Simulation summary

Q: What does r²SCAN give for an interstitial Ag atom (Agᵢ) in scandium carbodiimide (Sc₂(CN₂)₃) (R3̄c) (remark: in a cell of 22 atoms, may include the filling of a band)?
A: The binding energy (BE) of one additional Ag atom is -2.50 eV.

Task: estimate the r2SCAN+rVV10 result for interstitial Ag in InSnSb (P3m1).
Answer: binding energy (BE) of one additional Ag atom -0.64 eV, V(host + one Ag atom) − V(host) 20.0 Å3 and change in total magnetization of the cell upon insertion of one Ag atom 0.00 Bohr magnetons